Calculated properties

Crystal, Case, Method, Remark, Segregation energy from substitutional solution in bulk copper (negative when the solute is bound) [eV]
Ni at the fcc Cu Σ9 (114)[11̄0] symmetric tilt GB, "replacing Cu at the most compressed boundary site, coverage of one solute atom per 1.08 nm²", DFT-r2SCAN, this method missed its lab check, 0.02